1. the gas-phase ion-pair formation e⁻ + HCO → CH⁺ + O⁻ + e⁻: ωB97M-V//ωB97X-D3(BJ) (remark: not checked against measurements) thermochemical reaction threshold ΔE(0 K) 17.48 eV